Crystal	Space group	System	Method	Result
Li2CN2	I4/mmm	(100) facet, 5.5 Å thick layer	LAK	E_vac − E_CBM 1.46 eV
MnAgAl2	P4/mmm	-	PBEsol+DMFT	largest screened d-shell local moment in the paramagnetic phase 2.470 Bohr magnetons; largest instantaneous d-shell moment m_inst 2.899 Bohr magnetons